Simulation summary

MoLaRaCsO6 (F-43m) by HSE06 -> calculated E_g^dir 3.30 eV, ρ 7.03 g/cm³, E_hull (compound itself excluded from the hull) 114 meV per atom